Simulation summary

When hexagonal BaReO$_{3}$ (P6$_{3}$/mmc) is calculated with rSCAN, the density of electronic states g(E) within roughly 0.2 eV on either side of the Fermi level is 0.468 states/eV per atom. We ran WC on cubic W$_{3}$Pt (Pm$\bar{3}$m) (on the lattice of Fe3Pt) and found that its density of electronic states g(E) within roughly 0.2 eV on either side of the Fermi level is 0.602 states/eV per atom and its average Fermi velocity is 8.125 10⁵ m/s.